Computed values

* BiSbTe$_3$ in No. 160, free-standing 2D crystal, N = 3 layers: PBE+D3(BJ) cleaving energy 0.5 J/m2
* Mg$_3$MnO$_4$ in No. 12, Al$_{\mathrm{Mn}}$, 1 of 6 replaced: r²SCAN (remark: doubtful: the moment doesn't fit the electron count, so bands are partly filled on this k-mesh) net spin magnetic moment per cell 5.086 μB, max. atomic spin moment m$_s$ 4.105 μB
* CrIBr$_2$, free-standing 2D crystal: vdW-DF2 (remark: doubtful: it includes the strain energy of another functional's geometry) enthalpy of mixing from the two-dimensional end members CrI$_3$ and CrBr$_3$ of the same structure type 3.863 meV per atom
* Ga$_3$Ge$_2$(10$\bar{1}$1) slab in No. 166, 10.5 Å thick layer: PET-OMAD-S (machine-learned potential) γ$_{surf}$ 0.4 J/m2
* CuAl2-type Ta$_2$Ni(101) slab, 3.8 Å thick layer: GGA-PBE workfunction 4.2 eV
* HfTiSi$_4$ in No. 22: r²SCAN average DOS within approximately ±0.4 eV of the Fermi level 0.325 states/eV per atom
* GaAlP2 in R3m: GGA-PBE (remark: doubtful: it includes the strain energy of another functional's geometry) enthalpy of formation -0.6 eV/atom
* MgZn$_4$CdO$_6$ in No. 156: PBE+D4 (remark: doubtful: it includes the strain energy of another functional's geometry) mixing energy relative to MgZn$_5$O$_6$ and MgCd$_5$O$_6$ in the P3m1 structure 11.12 meV per atom
* Cd$_3$ZnS$_4$ in No. 111, Zn$_{\mathrm{i}}^{0}$, (001) biaxial strain ε = -0.5%, 32-atom cell, relative to the pure elements: DFT-LDA (remark: doubtful: it includes the strain energy of another functional's geometry) formation energy E$_f$ 2.0 eV
* HfNi$_2$Si$_2$ in No. 139: GGA-PBEsol enthalpy of formation -0.8 eV/atom
* Ta2AsP in Imm2, (010) surface, 10.2 Å film: DFT-LDA calculated energy gap 0.0 eV
* Ta$_2$Nb$_2$SeS$_3$Te$_4$, free-standing 2D crystal: GGA-PBE workfunction 5.1 eV
* SnRuSrBaO6 in No. 82: GGA-PBE average DOS within approximately ±0.4 eV of the Fermi level 0.344 states/eV per atom, spin polarization near the Fermi level -80.85 %, max. atomic spin moment m$_s$ 1.391 μB
* Pb2SO, sheet: HSEsol EA 2.7 eV
* Na$_2$PtC$_2$(11$\bar{2}$0) slab in No. 164, 4.5 Å thick layer: r²SCAN γ$_{surf}$ 0.5 J/m2
* Ge$_2$SbAuTe$_5$(11$\bar{2}$0) slab in No. 156, 8.6 Å thick layer: r²SCAN IP 4.8 eV